{"formula": "Gd2CoAl4Ge2(1 0 0) surface", "sg": "I4/mmm", "case": "d_slab = 4.1 Å", "xc": "HSE12s", "calculated band gap [eV]": 0.0}
{"formula": "PtNi4(1 1 0) surface", "sg": "I4/m", "case": "d_slab = 8.0 Å", "xc": "rMS-RPBEl", "calculated band gap [eV]": 0.0}